Computed values

compound; symmetry; method; result
MgRh2Sn2; P4/mbm; r2SCAN; "shear modulus 43.9 GPa; Young's modulus 119 GPa; Poisson ratio 0.35; density 8.63 g/cm³; hydrostatic bulk modulus 133 GPa; universal anisotropy index 0.62"
Ca2P3Rh3; Pmmn; r2SCAN; "mean Bader charge (Ca) 1.41 e; mean Bader charge (Rh) -0.43 e; mean Bader charge (P) -0.51 e"
Bi3Pt2; R-3c; r2SCAN+rVV10; "states at the Fermi level per eV per atom of its element (Pt 5d) 0.27; states at the Fermi level per eV per atom of its element (Bi 6s) 0.054; states at the Fermi level per eV per atom of its element (Bi 6p) 0.42"
Cd2O6SnZr; R3; r2SCAN with spin–orbit coupling; "valence spin splitting 0.00 meV; conduction spin splitting 0.00 meV"
MgRh2Sn; Fm-3m; r2SCAN; "colour CIELAB (L*) 76; colour CIELAB (a*) -4; colour CIELAB (b*) 8; colour CIELAB (C*) 9"
Ra2GdMoO6; I4/mmm; r2SCAN+U shifted to the HSE06 gap; "calculated onset above band gap 1.82 eV; onset of direct absorption at 10 per μm 3.08 eV; direct absorption at 589 nm 0.12 per μm; efficiency of an ideal solar cell 0.5 μm thick by direct absorption 4.3 %"
Ca2In3MgPt2; Cm; r2SCAN; volume 22.6 Å³ per atom
LaPtGa2Al4; P4/mmm; r2SCAN; "colour CIELAB (L*) 76; colour CIELAB (a*) -1; colour CIELAB (b*) 1; colour CIELAB (C*) 1"
BaF6MnZn; P312; HSE06; sizes of the largest moments within atomic spheres (Mn) 4.27 μB
C14 Co3SiW2; -; r2SCAN; "reflectance (450 nm) 57 %; reflectance (550 nm) 56 %; reflectance (633 nm) 56 %; reflectance (650 nm) 57 %"
Ag2BiS4Sb; Imma; r2SCAN; "electron density of states mass 1.2 m_e; effective density of conduction states at 300 K 3.2e+19 per cm³; distance to the next conduction band 0.04 eV; hole mass 0.44 m_e; hole density of states mass 0.92 m_e; effective density of valence states at 300 K 2.2e+19 per cm³"
HgO8P2Pu; C2/m; r2SCAN+U; volume 15.7 Å³ per atom
Co3Ge; Pm-3m; r2SCAN with spin–orbit coupling; spin magnetisation 1.22 T
B2CMn2Y2; C2/m; r2SCAN; mean interband ε2 from 800 to 2500 nm 22
Ba2S2Se2U; I4/mmm; r2SCAN+rVV10; "reflectance (450 nm) 25 %; reflectance (550 nm) 22 %; reflectance (633 nm) 20 %; reflectance (650 nm) 20 %"
Na3S6UY2; C2/m; r2SCAN; "mean Bader charge (Na) 0.87 e; mean Bader charge (Y) 2.02 e; mean Bader charge (U) 1.94 e; mean Bader charge (S) -1.43 e"